First-principles data

Formula & Method & Remark & Result \\
\hline
amorphous As41Se59 & r2SCAN+rVV10 & a learned potential made the glass & density 4.465 g/cc; elastic modulus 15.4 GPa; mean coordination number 2.42; mean bond distance 2.428 angstrom; formation energy E$_{f}$ -0.0386 eV atom⁻¹ \\
amorphous Si-Ge-O (cation ratio Si:Ge = 72:28) & r2SCAN+rVV10 & a learned potential made the glass & density 2.692 g/cc; elastic modulus 65.8 GPa; mean coordination of the cations 4.01; mean bond distance 1.657 angstrom; formation energy E$_{f}$ -2.62 eV atom⁻¹ \\
amorphous As-S-Se (44.8 at.% S and 9.2 at.% Se, balance As) & a learned potential & - & density 3.339 g/cc; number density n 35.85 atoms/nm³; mean coordination number 2.464 \\
amorphous aluminum barium titanium oxide (Al$_{0.57}$Ba$_{0.22}$Ti$_{0.21}$O$_{1.495}$) & r2SCAN+rVV10 & a learned potential made the glass & density 3.848 g/cc; elastic modulus 84.0 GPa; mean coordination of the cations 5.21; mean bond distance 2.151 angstrom; formation energy E$_{f}$ -3.28 eV atom⁻¹ \\
amorphous Ni-Ta-W (23 at.% Ta and 5 at.% W, balance Ni) & r2SCAN meta-GGA & a learned potential made the glass & density 12.39 g/cc; mean coordination number 12.2; mean bond distance 2.596 angstrom; formation energy E$_{f}$ -0.103 eV atom⁻¹ \\
amorphous In-Zn-Ge-O (cation ratio In:Zn:Ge = 82:11:7) & r2SCAN+rVV10 & a learned potential made the glass & density 6.726 g/cc; elastic modulus 110 GPa; mean coordination of the cations 5.50; mean bond distance 2.133 angstrom; formation energy E$_{f}$ -1.77 eV atom⁻¹ \\
amorphous Hf63Ba37 oxynitride with 41% N & r2SCAN+rVV10 & a learned potential made the glass & density 7.690 g/cc; elastic modulus 81.9 GPa; mean coordination of the cations 5.71; mean bond distance 2.399 angstrom; formation energy E$_{f}$ -2.66 eV atom⁻¹ \\
amorphous hafnium aluminum lanthanum silicon oxide (Hf$_{0.54}$Al$_{0.25}$La$_{0.14}$Si$_{0.07}$O$_{1.805}$) & r2SCAN+rVV10 & a learned potential made the glass & density 7.121 g/cc; elastic modulus 133 GPa; mean coordination of the cations 5.78; mean bond distance 2.089 angstrom; formation energy E$_{f}$ -3.57 eV atom⁻¹ \\
amorphous Te-Ge-Se (20 at.% Ge and 14.4 at.% Se, balance Te) & a learned potential & - & density 5.171 g/cc; number density n 28.41 atoms/nm³; mean coordination number 2.541 \\
amorphous Hf-Ta-O (cation ratio Hf:Ta = 95:5) & r2SCAN+rVV10 & a learned potential made the glass & density 9.338 g/cc; elastic modulus 140 GPa; mean coordination of the cations 6.35; mean bond distance 2.097 angstrom; formation energy E$_{f}$ -3.68 eV atom⁻¹ \\
amorphous HfSiLaON (15.6 at.% Hf, 14.5 at.% Si, 6.2 at.% La, 52.3 at.% O and 11.5 at.% N) & r2SCAN+rVV10 & a learned potential made the glass & density 6.381 g/cc; elastic modulus 109 GPa; mean coordination of the cations 5.41; mean bond distance 2.077 angstrom; formation energy E$_{f}$ -3.06 eV atom⁻¹ \\
amorphous zinc tin aluminum oxide (Zn$_{0.69}$Sn$_{0.24}$Al$_{0.07}$O$_{1.275}$) & r2SCAN+rVV10 & a learned potential made the glass & density 5.840 g/cc; elastic modulus 108 GPa; mean coordination of the cations 4.70; mean bond distance 2.006 angstrom; formation energy E$_{f}$ -1.75 eV atom⁻¹ \\
amorphous Fe-Y-Co (21 at.% Y and 12 at.% Co, balance Fe) & r2SCAN meta-GGA & a learned potential made the glass & density 6.566 g/cc; mean bond distance 2.778 angstrom; formation energy E$_{f}$ 0.0865 eV atom⁻¹ \\
amorphous Co50Fe21Ti17Nb12 & r2SCAN meta-GGA & a learned potential made the glass & density 7.846 g/cc; mean coordination number 12.7; mean bond distance 2.642 angstrom; formation energy E$_{f}$ -0.00796 eV atom⁻¹ \\
amorphous Al29Ti27Zr25La19 oxide & r2SCAN+rVV10 & a learned potential made the glass & density 4.750 g/cc; elastic modulus 120 GPa; mean coordination of the cations 6.00; mean bond distance 2.113 angstrom; formation energy E$_{f}$ -3.49 eV atom⁻¹ \\
amorphous Se-Si (41 at.% Si, balance Se) & r2SCAN+rVV10 & a learned potential made the glass & density 3.253 g/cc; elastic modulus 19.1 GPa; mean coordination number 2.82; mean bond distance 2.305 angstrom; formation energy E$_{f}$ -0.329 eV atom⁻¹ \\
amorphous Sb-Se-As-Ge (31 at.% Se, 19 at.% As and 14 at.% Ge, balance Sb) & r2SCAN+rVV10 & a learned potential made the glass & density 5.320 g/cc; elastic modulus 27.9 GPa; mean coordination number 2.89; mean bond distance 2.622 angstrom; formation energy E$_{f}$ -0.0288 eV atom⁻¹ \\
amorphous IGTO (In:Ga:Sn = 51:31:18) & r2SCAN+rVV10 & a learned potential made the glass & density 6.372 g/cc; elastic modulus 113 GPa; mean coordination of the cations 5.36; mean bond distance 2.068 angstrom; formation energy E$_{f}$ -1.84 eV atom⁻¹ \\
amorphous SiZrON (33 at.% Si, 2.5 at.% Zr, 51.6 at.% O and 12.9 at.% N) & r2SCAN+rVV10 & a learned potential made the glass & density 2.600 g/cc; elastic modulus 98.9 GPa; mean coordination of the cations 4.08; mean bond distance 1.691 angstrom; formation energy E$_{f}$ -2.55 eV atom⁻¹ \\
amorphous Si71B29 oxynitride with 30% N & r2SCAN+rVV10 & a learned potential made the glass & density 2.307 g/cc; elastic modulus 89.3 GPa; mean coordination of the cations 3.64; mean bond distance 1.603 angstrom; formation energy E$_{f}$ -2.17 eV atom⁻¹ \\
amorphous boron silicon lithium oxide (B$_{0.61}$Si$_{0.26}$Li$_{0.13}$O$_{1.5}$) & r2SCAN+rVV10 & a learned potential made the glass & density 2.014 g/cc; elastic modulus 36.3 GPa; mean coordination of the cations 3.43; mean bond distance 1.540 angstrom; formation energy E$_{f}$ -2.64 eV atom⁻¹ \\
amorphous tin gallium zinc indium oxide (Sn$_{0.56}$Ga$_{0.3}$Zn$_{0.09}$In$_{0.05}$O$_{1.735}$) & r2SCAN+rVV10 & a learned potential made the glass & density 6.344 g/cc; elastic modulus 129 GPa; mean coordination of the cations 5.50; mean bond distance 2.031 angstrom; formation energy E$_{f}$ -1.81 eV atom⁻¹ \\
amorphous Se-Te-Ga-Ge (31 at.% Te, 20 at.% Ga and 9 at.% Ge, balance Se) & r2SCAN+rVV10 & a learned potential made the glass & density 4.980 g/cc; elastic modulus 24.3 GPa; mean coordination number 2.82; mean bond distance 2.524 angstrom; formation energy E$_{f}$ -0.277 eV atom⁻¹ \\
amorphous aluminum germanium silicon oxide (Al$_{0.62}$Ge$_{0.2}$Si$_{0.18}$O$_{1.69}$) & r2SCAN+rVV10 & a learned potential made the glass & density 3.360 g/cc; elastic modulus 128 GPa; mean coordination of the cations 4.48; mean bond distance 1.781 angstrom; formation energy E$_{f}$ -2.82 eV atom⁻¹ \\
amorphous tin silicon zinc indium oxide (Sn$_{0.49}$Si$_{0.3}$Zn$_{0.15}$In$_{0.06}$O$_{1.82}$) & r2SCAN+rVV10 & a learned potential made the glass & density 5.120 g/cc; elastic modulus 91.4 GPa; mean coordination of the cations 4.96; mean bond distance 1.948 angstrom; formation energy E$_{f}$ -2.08 eV atom⁻¹ \\
amorphous W-N (26 at.% N, balance W) & r2SCAN meta-GGA & a learned potential made the glass & density 16.56 g/cc; mean coordination number 10.3; mean bond distance 2.701 angstrom; formation energy E$_{f}$ 0.148 eV atom⁻¹ \\
amorphous aluminum tantalum titanium oxide (Al$_{0.53}$Ta$_{0.36}$Ti$_{0.11}$O$_{1.915}$) & r2SCAN+rVV10 & a learned potential made the glass & density 5.416 g/cc; elastic modulus 120 GPa; mean coordination of the cations 5.05; mean bond distance 1.886 angstrom; formation energy E$_{f}$ -3.13 eV atom⁻¹ \\
amorphous HfLuON (26.4 at.% Hf, 10.3 at.% Lu, 53.9 at.% O and 9.5 at.% N) & r2SCAN+rVV10 & a learned potential made the glass & density 9.579 g/cc; elastic modulus 145 GPa; mean coordination of the cations 6.12; mean bond distance 2.153 angstrom; formation energy E$_{f}$ -3.42 eV atom⁻¹ \\
amorphous SiAlYON (24.7 at.% Si, 11 at.% Al, 2.3 at.% Y, 47.1 at.% O and 14.9 at.% N) & a learned potential & - & density 2.805 g/cc; number density n 78.30 atoms/nm³; average cation CN 4.21 \\
amorphous Ge40Sb23Te37 & r2SCAN+rVV10 & a learned potential made the glass & density 5.676 g/cc; elastic modulus 32.0 GPa; mean coordination number 3.09; mean bond distance 2.707 angstrom; formation energy E$_{f}$ 0.0826 eV atom⁻¹ \\
amorphous zirconium barium aluminum oxide (Zr$_{0.75}$Ba$_{0.14}$Al$_{0.11}$O$_{1.805}$) & r2SCAN+rVV10 & a learned potential made the glass & density 5.246 g/cc; elastic modulus 119 GPa; mean coordination of the cations 6.43; mean bond distance 2.238 angstrom; formation energy E$_{f}$ -3.59 eV atom⁻¹ \\
amorphous Si50Zr50 oxide & r2SCAN+rVV10 & a learned potential made the glass & density 3.723 g/cc; elastic modulus 90.6 GPa; mean coordination of the cations 5.01; mean bond distance 1.915 angstrom; formation energy E$_{f}$ -3.27 eV atom⁻¹ \\